Simulation summary

| formula | case | functional | remark | intrinsic switching field from the maximum slope of the energy path, forward [MV/cm] | theoretical intrinsic coercivity from the steepest slope of the polarization-reversal path, backward [MV/cm] |
|---|---|---|---|---|---|
| wurtzite GaN with 8.33% Ca and 8.33% Zr on the cation sublattice | fully relaxed, one Ga$_{40}$Ca$_{4}$Zr$_{4}$N$_{48}$ SQS, uniform switching through the layered hexagonal (P6_3/mmc) structure | DFT (LDA) | the same calculation in r2SCAN+rVV10 missed its lab check; real films switch at far lower fields | 30.1 | 27.4 |
| polar orthorhombic (Pca21) ZrO$_{2}$ with Pb on 3.12% of the cation sites and compensating vacancies on 1.56% of the O sites | zero pressure, single Zr$_{31}$PbO$_{63}$ SQS realization, uniform (no nucleation or domain walls) switching via Pbcm with through-plane O displacement past the cations | DFT-PBEsol | the same calculation in r2SCAN+rVV10 missed its lab check; real films switch at far lower fields | 13.9 | 13.9 |